[r²SCAN] Co8MnS8 [Fm-3m]: mean atomic volume = 15 Å³ per atom
[r²SCAN] InAu₂Pd₅ [I4/mmm]: bare plasma frequency ωpl = 4.11 eV, RMS Fermi velocity = 4.65 ×10⁵ m/s, ρ·λ = 16.9 ×10⁻¹⁶ Ω m², minimum unscreened plasma frequency = 3.35 eV, max. plasma freq. = 4.45 eV, product of resistivity and electron mean free path along the most favourable axis = 14.5 ×10⁻¹⁶ Ω m²
[r²SCAN+rVV10] ZrLa₂CaAs₄ [P2/m]: real part of the dielectric function at 633 nm = 7.7, ε″(633 nm) = 12
[r²SCAN] AlTi₂N MAX phase: reflectivity (450 nm) = 53 %, reflectivity (550 nm) = 48 %, reflectivity (633 nm) = 43 %, reflectivity (650 nm) = 43 %
[r²SCAN] HgHo [Pm3̄m]: CIE L* = 75, a* = 1, colour coordinate b* = -3, CIELAB chroma C* = 4
[r²SCAN] Cu₂PdLa [Cmcm]: heat of formation = -0.4 eV atom⁻¹
[r²SCAN] EuGdMg2 [P4/mmm], 155Gd Mössbauer spectrum: Gd Mössbauer isomer shift with respect to a source in SmPd₃ = 0.26 mm/s, Gd Mössbauer quadrupole coupling constant e²qQ = 2.52 mm/s, electric field gradient (EFG) Vzz at gadolinium nuclei = 5.73 ×10²¹ V/m², asymmetry parameter of the electric field gradient at Gd = 0.15
[r²SCAN] Ca2IrH5 [I4mm]: E_coh with spin-orbit coupling = 3.50 eV atom⁻¹
[r²SCAN+rVV10] CaCsSb [P4/nmm]: hydrostatic pressure coefficient of the energy gap = -13.2 meV/GPa, calculated bandgap volume deformation potential αV = 0.26 eV, calculated dE_g^dir/d ln V = -0.04 eV, bulk modulus (K) = 19.8 GPa
[r²SCAN+rVV10] BaAgAuGeSe4 [C2]: C46 = -4.0 GPa
[HSE06] Bi₂SrO₄ [R3̄m]: calculated Eg (direct) = 3.63 eV, calculated Eg^SOC = 3.08 eV, calculated minimum direct band gap with spin-orbit coupling = 3.62 eV
[r²SCAN] Ga₃AuLa₂ [Fmmm]: minimum Ga–Ga interatomic distance = 2.48 Å, nearest-neighbour Au–Ga distance = 2.60 Å, nearest-neighbour La–Au distance = 3.27 Å